Task: estimate the r²SCAN result for Ba3MgRu2O9 [P63/mmc].
Answer: pressure shift rate of the highest-frequency vibrational mode 6.8 cm-1/GPa, −∂ln ν/∂ln V for the topmost phonon mode 1.04, minimum mode Grüneisen parameter γ_min (ω ≥ 50 cm-1) -0.42 and bulk modulus of elasticity 118 GPa

Task: estimate the r2SCAN+rVV10 result for KHg2O2I [P6222].
Answer: cell volume per atom 24.3 Å3/atom

Q: What does r2SCAN+rVV10 and r2SCAN give for PtSnS4 [P2/m]?
A: The electron Fröhlich coupling constant is 0.511, the e⁻ polaron binding energy is 14 meV, the electron-polaron mass m_pol is 0.61 m_0, the dimensionless Fröhlich hole–phonon coupling constant is 0.861, the binding energy E_pol of a hole polaron is 25 meV and the polaronic hole mass is 1.2 m_0.

Q: What does r2SCAN+SOC give for trirubidium arsenide (Rb3As) [P63/mmc] (remark: The undoped crystal's own electrons and holes change the coefficient by 10 μV/K or more up to 10¹⁹ per cm³ at 300 K, up to 10²⁰ at 600 K and up to 10²¹ at 900 K, and the second set's often at heavier doping and lower temperature too. Those values, of which some even have their sign reversed, hang on the gap, and on giving electrons and holes the same relaxation time. r2SCAN usually makes a gap too narrow. HSE06 gives these bands a gap of 0.39 eV)?
A: The intrinsic Seebeck coefficient at 300 K with DOS scattering is -252 μV K⁻¹, the intrinsic Seebeck coefficient at 600 K with DOS scattering is -116 μV K⁻¹ and the intrinsic Seebeck coefficient at 900 K with DOS scattering is -84 μV K⁻¹.

Q: What does HSE06+SOC give for hole transport in Rb2P2S6 [Immm]?
A: The thermopower at 300 K for a doping level of 1e+18 cm⁻³ is 627 μV K⁻¹, the thermopower at 300 K for a doping level of 1e+19 cm⁻³ is 429 μV K⁻¹, the thermopower at 300 K for a doping level of 1e+20 cm⁻³ is 232 μV K⁻¹ and the thermopower at 300 K for a doping level of 1e+21 cm⁻³ is 55 μV K⁻¹.

Q: What does r²SCAN give for Lu6WO12 [R-3] (at 600 K)?
A: The phonon thermal conductivity is 2.2 W/m-K, the monoisotopic lattice thermal conductivity is 2.2 W/m-K, the lattice thermal conductivity κ_L for 100 nm grains is 1.9 W/m-K, the phonon thermal diffusivity D_ph is 0.74 mm²/s, the isochoric heat capacity per unit volume is 3.03 MJ/(m³ K) and the C_v-weighted anharmonic phonon linewidth as % of frequency is 5.6.

Task: estimate the r2SCAN+rVV10 result for BaGaSb [P3m1] (at 300 K).
Answer: cubic anharmonic force as a percentage of the harmonic force at classical thermal displacements 19, Γ_4ph as a percentage of Γ_total for heat-carrying phonons 8 and Wigner coherence term as a percentage of total κ_L 1

Task: estimate the r2SCAN+SOC result for Li2BaCd2Ge2 [R-3m] (remark: The undoped crystal's own electrons and holes change the coefficient by 10 μV/K or more up to 10²¹ per cm³ at 300 K, up to 10²¹ at 600 K and up to 10²¹ at 900 K, and the second set's often at heavier doping and lower temperature too. Those values, of which some even have their sign reversed, hang on the overlap, and on giving electrons and holes the same relaxation time. r2SCAN can close a real gap. HSE06 gives these bands no gap).
Answer: intrinsic carrier concentration n_i at T = 300 K 9.7e+20 cm^-3, intrinsic carrier concentration n_i at T = 600 K 1e+21 cm^-3 and intrinsic carrier concentration n_i at T = 900 K 1.1e+21 cm^-3

Task: estimate the r2SCAN+SOC result for α-diarsenic tritelluride [C2/m] (remark: The undoped crystal's own electrons and holes change the coefficient by 10 μV/K or more up to 10¹⁹ per cm³ at 600 K and up to 10²⁰ at 900 K, and the second set's often at heavier doping and lower temperature too. Those values, of which some even have their sign reversed, hang on the gap, and on giving electrons and holes the same relaxation time. r2SCAN usually makes a gap too narrow. HSE06 gives these bands a gap of 0.58 eV).
Answer: undoped thermopower at 300 K with ∇T along the direction of best electrical conduction -244 μV K⁻¹, undoped thermopower at 600 K with ∇T along the direction of best electrical conduction -155 μV K⁻¹, undoped thermopower at 900 K with ∇T along the direction of best electrical conduction -130 μV K⁻¹, intrinsic Seebeck coefficient along the second most conductive axis at 300 K 258 μV K⁻¹, intrinsic Seebeck coefficient along the second most conductive axis at 600 K 35 μV K⁻¹ and intrinsic Seebeck coefficient along the second most conductive axis at 900 K -92 μV K⁻¹

Task: estimate the r2SCAN+rVV10 result for Mg2HgSe3 [Cc] (at 300 K).
Answer: cubic anharmonic force as a percentage of the harmonic force at classical thermal displacements 25 and Γ_4ph as a percentage of Γ_total for heat-carrying phonons 25

Q: What does r2SCAN+SOC give for Rb2Hg2PdBr8 [C2/m] (remark: The undoped crystal's own electrons and holes change the coefficient by 10 μV/K or more up to 10¹⁸ per cm³ at 900 K, and the second set's often at heavier doping and lower temperature too. Those values hang on the gap, and on giving electrons and holes the same relaxation time. r2SCAN usually makes a gap too narrow. HSE06 gives these bands a gap of 2.71 eV; The holes are so heavy that they may hop rather than move in bands, which the calculation assumes)?
A: The undoped thermopower at 900 K with ∇T along the direction of best electrical conduction is -936 μV K⁻¹, the intrinsic Seebeck coefficient along the second most conductive axis at 900 K is -666 μV K⁻¹ and the undoped Seebeck coefficient along the third-best conducting direction at 900 K is 760 μV K⁻¹.

Q: What does r2SCAN+SOC give for holes in La2YInO6 [P21/c]?
A: The thermopower at 300 K for a doping level of 1e+18 cm⁻³ is 625 μV K⁻¹, the thermopower at 300 K for a doping level of 1e+19 cm⁻³ is 430 μV K⁻¹, the thermopower at 300 K for a doping level of 1e+20 cm⁻³ is 260 μV K⁻¹ and the thermopower at 300 K for a doping level of 1e+21 cm⁻³ is 129 μV K⁻¹.